Calculated properties

| Compound | Space group | System | Method | Remark | Result |
|---|---|---|---|---|---|
| bixbyite indium sesquioxide | Ia3̄ | Mn_In defect, In site in a shell of 6 O, mean radius 2.18 Å, charge states +1 and 0 with net moments of 3 μB and 4 μB respectively, the 0 state being metastable | HSE06 | such values missed their lab check | reorganisation energy λ for q = +1, starting at the q = 0 equilibrium geometry 1.22 eV; Huang–Rhys factor in charge state +1, starting from the geometry of charge state 0 27; energy of the effective phonon mode at charge +1, 1D configuration coordinate for the +1/0 transition 41 meV; reorganisation energy λ for q = 0, starting at the q = +1 equilibrium geometry 1.34 eV; Huang–Rhys factor in charge state 0, starting from the geometry of charge state +1 36; energy of the effective phonon mode at charge 0, 1D configuration coordinate for the +1/0 transition 34 meV |
| polar orthorhombic (Pca21) ZrO2 with Al on 3.12% of the cation sites and V on 3.12% of the cation sites | - | stress-free, one quasi-random Zr30AlVO64 cell, single domain, axis 1 the long one and 3 along the polarization as counted from fluorite | r2SCAN+rVV10 | - | electronic (clamped-ion) part of the piezoelectric coefficient e33 0.62 C/m²; piezoelectric tensor component e33, internal-displacement contribution -2.47 C/m²; clamped-ion elastic constant C33 432 GPa |
| short-circuited Ir/o-Hf₀.₅Zr₀.₅O₂/Ir heterostructure (polar Pca2_1 phase, all layers (111)-oriented) | - | 6 cation planes thick, ordered alloy, fcc Ir strained to fit the film, abrupt single-domain model, polarization counted from cubic fluorite, with 1/2 O removed and 1/2 F added for each outermost cation at its top interface, polarized away from the top interface | RPBE on r2SCAN+rVV10 geometries | not checked against measurements; includes any change in the interface's reconstruction | energy change from the stoichiometric interface (relative to O2 and F2 at 0 K, uncorrected) -0.47 eV per O replaced |
| F occupying the oxygen site in amorphous 3:1:2 In-Ga-Zn oxide | - | substitutional on O, original coordination Zn 1.94 Å / Ga 1.95 Å / Zn 2.06 Å / In 2.24 Å | HSE06 (relaxed in HSE06) | a learned potential made the glass; not checked against measurements; one site in one model; one of its charges may have a lower form; may include the glass's own relaxation; includes a lasting rearrangement of the glass | transition level (−/+) below Ec -1.80 eV |
| gaseous Ga(CH2tBu)Cl2 | - | name: dichloro(neopentyl)gallium | binary-encounter-Bethe (BEB) theory on G0W0 levels//ωB97X-D3(BJ) | not checked against measurements | total electron-impact ionization cross section at 100 eV 22.8 Å²; total electron-impact ionization cross section at 200 eV 18.2 Å²; total electron-impact ionization cross section at 500 eV 10.8 Å²; total electron-impact ionization cross section at 1000 eV 6.63 Å² |
| alpha-gallium(III) nitride | - | Be_Ga–Va_Ga complex, overall spin moment 3 μB when the defect charge is -1, 2 μB when it is -2, metastable arrangement when it is -2 | HSE06 | the spin is unsure; such energies were too low in their lab check | vertical emission energy for radiative electron capture at charge state -1 0.97 eV; vertical optical ionization energy, electron to the conduction band, initial charge state -2 1.98 eV; vertical emission energy for recombination of a valence band hole with the defect in charge state -2 1.24 eV; vertical optical ionization energy, hole to the valence band, initial charge state -1 2.24 eV |
| anatase (titania) | - | Cr_Ti defect, charge 0, spin 1, about C2v symmetry, nucleus: Cr with 6 O at 1.77 to 2.06 Å, part of the defect and with the most spin | HSE06 | not checked against measurements | ⁵³Cr quadrupole coupling constant 26.9 MHz; asymmetry parameter η 0.19 |
| Mo2C | Pbcn | Nb on Mo's site | RPBE on r2SCAN geometries | not checked against measurements | Nb impurity formation energy, referenced to bulk Nb and bulk Mo -0.69 eV |
| AbBcBbA BcCaCcB → AbBcBbA CaAbAaC interlayer slide in parallel bilayer WSi₂N₄ | - | +4% equibiaxial strain, bottom-up stacking notation, uppercase anions | LDA | not checked against measurements; the LDA lacks long-range dispersion | interlayer binding energy 10.98 meV Å⁻² |
| isolated Ru(ads) on biaxially strained Rh(111) (ε = −3%, compressive) | - | - | r2SCAN+rVV10 | not checked against measurements; the slab's magnetism may be an artefact | hopping diffusion barrier E_hop along the lowest-barrier direction 0.122 eV |
| bond cleavage in SiBr₃CH₃* to yield SiBr₃* and CH₃* on the Si-terminated TiSi(210) slab (bulk cell with b < c < a) | - | - | RPBE//rev-vdW-DF2 | only an estimate, as no saddle converged; the reactant is unbound in this method, so this means little | activation energy from the adsorbed reactant 1.16 eV |
| 4H-SiC | P63mc | Pt on Si's site, 4H polytype, charge 0, spin 1, on the hexagonal site of Si, about Cs symmetry, nucleus: C with 4 Si at 1.88 to 1.89 Å, 4.76 Å from the atom with the most spin | DD-PBE0 on HSE06 geometries | the ground state is unsure | A_iso(¹³C) 7.96 MHz; ¹³C anisotropic hyperfine parameter b (A∥ = a + 2b) 1.30 MHz; Voronoi atomic spin population ρ 0.025 electrons |
| V_O+F near the interface of the Al-doped HfO₂/SiO₂ stack on Si(001) | - | 0.5 Å into the amorphous SiO2 from interface 2, the first interface of SiO2 with HfO2 | HISS | one site in one model; shallow levels aren't counted; the passivant doesn't stay bonded at the defect; includes a wider rearrangement of the stack | stable charge state q for EF = EV (Si) 1 e; stable charge q with the Fermi energy at the bottom of the Si conduction band -1 e |
| amorphous oxide with a metal composition of In:Ga:Zn = 1:4:1 | - | O atom (bonded to 3 Ga; 3.06 Å from the defect) at an O vacancy (charge 0; the missing O was bonded to 3 In and 1 Ga; nearest metals Ga at 1.6 Å, In at 1.8 Å, In at 2.6 Å, In at 2.7 Å and Ga at 3.2 Å) | r2SCAN | not checked against measurements; a learned potential made the glass; with the core hole its sign may differ | initial-state ΔBE(O 1s) vs. the O mean in the defect-free film -0.12 eV; change in the atom's initial-state O 1s binding energy on introducing the defect -0.16 eV |
| gaseous SeH(hmds) | - | name: (bis(trimethylsilyl)amido)hydridoselenium | B2GP-PLYP-D3(BJ)//ωB97X-D3(BJ) | not checked against measurements | IP_vert 8.56 eV; adiabatic ionisation energy 7.30 eV; AEA 0.81 eV; anion vertical electron detachment energy (VEDE) 2.89 eV |
| surface reaction (CH₃)₃CNH₂_ads → CH₃C(CH₂)(CH₃)NH₂_ads + H_ads on Mo(110) with 5.3 × 10¹⁴ cm⁻² of preadsorbed Br | - | surface cell area 1.12 nm² | harmonic transition-state theory on optB88-vdW//rev-vdW-DF2 | the same calculation in rev-vdW-DF2 missed its lab check on clean surfaces' barriers; the layer rearranges into a higher form than its reference, and a lower one may exist; may be too fast, as any rise to the separated fragments isn't counted | log10 of the rate constant of the forward reaction in s⁻¹ at 200 °C 4.3; log10 of the rate constant of the forward reaction in s⁻¹ at 300 °C 5.7; log10 of the rate constant of the forward reaction in s⁻¹ at 400 °C 6.8 |